ωB97M-V without VV10//ωB97X-D3(BJ) gives gaseous SiF(NH2)2 (name: diamidofluorosilicon) a μ<sub>tot</sub> of 1.97 D.
DFT (PBEsol) gives the (323) twin grain boundary of β-Sn (remark: the same calculation in r2SCAN missed its lab check; a lower structure may exist; may depend on the cell's size; the boundary is a wide layer; sensitive to the k-points) a grain boundary formation energy of 0.354 J m⁻².
LAK on r2SCAN geometries gives an O atom (bonded to 3 Ga; 3.59 Å from the defect) at interstitial H (charge -1; as H on metal; nearest metals Ga at 1.6 Å, In at 2.5 Å, Ga at 3.0 Å, Ga at 3.2 Å and Ga at 3.5 Å) in amorphous In-Ga oxide (In:Ga = 1:5) (remark: such values missed their lab check; a learned potential made the glass; usually not the lowest form at this charge) a nuclear quadrupole coupling constant C_Q of ¹⁷O of 4.63 MHz.
PBE0-D3(BJ)//ωB97X-D3(BJ) predicts that dissociative electron attachment to gas-phase CF<sub>3</sub>CF<sub>2</sub>CHF<sub>2</sub> producing C<sub>2</sub>F<sub>5</sub>⁻ and CHF<sub>2</sub> (parent molecule: 1,1,1,2,2,3,3-heptafluoropropane) (remark: not checked against measurements) has a thermochemical reaction threshold ΔE(0 K) of 2.03 eV.
r2SCAN+rVV10 predicts that monoclinic (P21/c) Hf0.5Zr0.5O2 with Gd on 6.25% of the cation sites, Sc on 6.25% of the cation sites and compensating vacancies on 3.12% of the O sites (stress-free, one quasi-random Hf14Zr14Gd2Sc2O62 cell) has a mean Bader charge on Gd atoms of 2.20 e, a mean Bader charge on Hf atoms of 2.71 e, a mean Bader charge on Zr atoms of 2.67 e, a mean Bader charge on Sc atoms of 2.12 e and a mean Bader charge on O atoms of -1.36 e.
DFT-LDA gives wurtzite AlN co-doped with Ca (16.7% of cation sites) and Zr (16.7% of cation sites) ((0001) thin film under +1% biaxial strain, one quasirandom Al<sub>32</sub>Ca<sub>8</sub>Zr<sub>8</sub>N<sub>48</sub> supercell, monodomain state) (remark: the same calculation in r2SCAN+rVV10 missed its lab check) an effective d<sub>33</sub> of a film clamped by its substrate, along the film normal of 12.47 pm/V.
harmonic transition-state theory on RPBE//rev-vdW-DF2 gives the reaction Ru(PhEt)(chd)* → Ru(cyclo[CH2CHCHCHCHCH])(PhEt)* + H* on Ru(0001) precovered with 3.8 NH per nm² (1.59 nm² cell, PhEt: ethylbenzene, chd: 1,3-cyclohexadiene) (remark: any barrier to entering the layer is left out; may be too fast, as any rise to the separated fragments isn't counted) a log10 of the reactive sticking coefficient at 300 °C, neglecting site blocking by the layer of -18.9.
r2SCAN+rVV10 predicts that zinc blende AlN with Zn on 25% of the cation sites and W on 8.33% of the cation sites (stress-free, one quasi-random Al32Zn12W4N48 cell) (remark: not checked against measurements) has a cell length a of 4.452 angstrom.
ωB97X-D3(BJ) predicts that the product complex of the gas-phase ligand exchange Mo(CH2CHCH2)Cp(CO)2 + BH3 → MoHCp(CO)2 + BH2CH2CHCH2 (singlet) has a Mo–C separation for the bond that undergoes scission in the reaction of 3.55 angstrom, a Mo-C MBO (bond broken on reaction) of 0.00, a B–H separation for the bond that undergoes scission in the reaction of 1.35 angstrom, a B-H MBO (bond broken on reaction) of 0.52, a d(Mo–H) for the bond formed by the reaction of 1.79 angstrom and a Mayer bond order of the new Mo–H bond made by the reaction of 0.41.
r2SCAN + a Boltzmann size-effect model predicts that B2 OsAl ((111) surface orientation, in-plane transport direction orthogonal to [10-1], no grain boundaries, purely diffuse surface scattering) (remark: not checked against measurements; its bulk resistivity comes from a calculation that missed its lab check) has an electrical resistivity at T = 295 K for a square cross-section interconnect line with 5 nm width of 18.5 μΩ·cm, an electrical resistivity at T = 295 K for a square cross-section interconnect line with 10 nm width of 12.3 μΩ·cm and an electrical resistivity at T = 295 K for a square cross-section interconnect line with 20 nm width of 9.20 μΩ·cm.
r2SCAN meta-GGA predicts that the coincidence interface of C54 TiSi2(001) with Ti-terminated TiN(111) (supercell of 7:19 surface unit cells, 4.2° in-plane rotation, -3.1% and -3.6% strain applied to TiN, indexed with a < b < c) (remark: an idealized interface; the partner is strained, as a thick film wouldn't be; the interface was relaxed in a higher electronic state) has a nearest-neighbour Si–N distance across the interface of 3.43 angstrom, a nearest-neighbour Si–Ti distance across the interface of 2.47 angstrom, a nearest-neighbour Ti–N distance across the interface of 3.65 angstrom and a shortest Ti-Ti distance across the interface of 2.58 Å.
r2SCAN ΔSCF on r2SCAN+rVV10 geometries predicts that a C atom (bonded to 3 H and Sn) of gaseous tris(dimethylamido)(methyl)tin (SnMe(NMe2)3) (molecule in vacuo) has a C 1s ionization potential (IP, relative to vacuum, aligned to one experimental line) of 289.92 eV, a ΔBE(C 1s) vs. gas-phase CH<sub>4</sub> (reference C bonded to 4 H) of -0.92 eV, a C 1s CLS in the initial-state approximation, relative to C bonded to 4 H in an isolated CH<sub>4</sub> molecule of 0.62 eV and a final-state relaxation contribution to the C 1s chemical shift from carbon bonded to 4 hydrogen atoms in the free CH<sub>4</sub> molecule of -1.54 eV.
LAK on r2SCAN geometries gives an In atom (bonded to 6 O; 3.13 Å from the defect) at interstitial H (charge -1; as H on metal; nearest metals Zn at 1.6 Å, Zn at 1.9 Å, In at 2.9 Å, Zn at 3.0 Å and Zn at 3.0 Å) in In-Zn-O in the amorphous phase (In:Zn at. ratio 1:3) (remark: such values missed their lab check, which had only other elements; a learned potential made the glass; usually not the lowest form at this charge) a QCC C_Q for In-115 of 236 MHz.
HSE06 hybrid DFT predicts that interstitial B (B<sub>i</sub>) diffusion in low quartz (SiO<sub>2</sub>) (path: the lowest for long-range travel along one line, charge +3) (remark: not checked against measurements) has a migration energy barrier of 0.90 eV.
HISS predicts that substitutional N at the O site in amorphous InGaZnO<sub>4</sub> quenched at 3 K/ps (threefold O site in the pristine host, with Ga at 1.82 Å, Zn at 1.91 Å and In at 2.07 Å) (remark: a learned potential made the glass; not checked against measurements, and a related check on crystals missed; one site in one model) has an energy change on filling the oxygen vacancy from ½N<sub>2</sub> (charge 0 before and -1 after, Fermi level at the conduction band edge, negative if favourable) of -0.31 eV and an energy change on filling the oxygen vacancy from ½N<sub>2</sub> (charge +2 before and -1 after, Fermi level at the conduction band edge, negative if favourable) of -2.66 eV.
RPBE-D3//r2SCAN+rVV10 gives atomic H on the bare (-111) surface of monoclinic ZrO<sub>2</sub> (coverage of 0.75 × 10¹⁴ cm⁻²) (remark: not checked against measurements; a self-trapped state could be lower; the gap nearly closes, so it's sensitive to the cell and method) an electronic adsorption energy ΔE<sub>ads</sub>, exothermic negative of -1.36 eV and an E(adsorbate/surface) − E(surface) − ½E(H<sub>2</sub>) of 0.93 eV.
r2SCAN+rVV10 with HSE06 band edges predicts that Ru replacing Ge in rhombohedral GeTe (remark: a charge may not be stable; a further charge may be stable; this method missed its lab check) has a lowest thermodynamically stable charge state of -4 e.
r2SCAN+rVV10 predicts that the reaction P-O + HCl → P-Cl + H-O of one molecule with one P-O bond in phosphosilicate glass with one P to eight Si (modelled as Si32P4O74) (at one 1.56 Å bond picked as typical, with the attacked P bonded to 4 O, and the leaving O to 1 P and 1 Si at an angle of 144° to the bond) (remark: this method missed its lab check on reaction energies; the glass is a bond-switching model) has a free energy change of the reaction at 25 °C with every gaseous species at 1 bar of 1.12 eV, a free energy change of the reaction at 400 °C with every gaseous species at 1 bar of 1.69 eV and a free energy change of the reaction at 900 °C with every gaseous species at 1 bar of 2.43 eV.
r2SCAN+rVV10 predicts that the etch step *NbO + *F → NbOF(g) (the Nb is an adatom, and takes F from the terrace) on Nb(110) with 7.3 F per nm² on its terrace (1.23 nm² cell) (remark: not checked against measurements) has a kinetic barrier of 0.44 eV and an activation energy of the reverse reaction, measured from the adsorbed products of 0.29 eV.
r2SCAN ΔSCF on HSE06 geometries gives an O atom (bonded to 1 Si at 1.68 Å, 1 Zr at 2.06 Å and 1 Hf at 2.26 Å; 2.1 Å from the defect's centre; 0.1 Å into the amorphous SiO2 from the interface) at an O vacancy (charge -1; spin moment 1 μB; 0.3 Å into the orthorhombic Hf0.5Zr0.5O2 from the interface) in a stack of interface model of orthorhombic Hf<sub>0.5</sub>Zr<sub>0.5</sub>O<sub>2</sub>(100) on a-SiO<sub>2</sub> (remark: atoms' shifts narrowly missed their lab check; one small model of the interface; the alloy is an ordered stand-in; the mean of any spin-split line; includes this model's interface dipole) a core-level O 1s binding-energy shift (relative to the mean line inside the orthorhombic Hf0.5Zr0.5O2 without the defect) of -0.14 eV.
ωB97X-D3(BJ) gives gaseous WCpH2⁻ (triplet, anion of: (cyclopentadienyl)dihydridotungsten) a min. Hirshfeld spin pop. per terminal H on central W of 0.03 and a highest net Hirshfeld spin carried by any one H atom bonded only to the central W of 0.04.
DFT-LDA predicts that polar o-HfO<sub>2</sub> with 6.25% of the cations replaced by Pr and 1.56% of the O sites left vacant as compensation (fully relaxed, single Hf<sub>30</sub>Pr<sub>2</sub>O<sub>63</sub> SQS) (remark: not checked against measurements) has a B<sub>H</sub> of 221 GPa and a polycrystalline shear modulus in the Hill approximation of 108 GPa.
r2SCAN+rVV10 predicts that a freestanding (001)-oriented tetragonal HfO<sub>2</sub> (P42/nmc) thin film with a thickness of 6 cation layers (orientation given for a 3.6 × 3.6 × 5.2 Å bulk cell, 1 × 2 nitrogen atoms replacing 1 × 3 oxygen atoms per 25 Å² cell on each face) (remark: not checked against measurements; the film left that phase as it relaxed, and what it became depends on the search) has a ⟨q<sub>Bader</sub>⟩ of cations in cation layer 1 (surface layer = 1, average of both faces) of 2.46 e, a ⟨q<sub>Bader</sub>⟩ of cations in cation layer 2 (surface layer = 1, average of both faces) of 2.56 e and a ⟨q<sub>Bader</sub>⟩ of cations in cation layer 3 (surface layer = 1, average of both faces) of 2.66 e.
DFT (PBEsol) predicts that randomly placed W atoms on Si sites in WSi2 (I4/mmm) (5.8 per 100 lattice sites, or 9% of the Si sites) has a typical spacing from one tungsten atom to the closest other tungsten atom of 2.74 angstrom, a typical shortest W–Si distance for each W atom of 2.58 angstrom and a typical spacing from one silicon atom to the closest other silicon atom of 2.60 angstrom.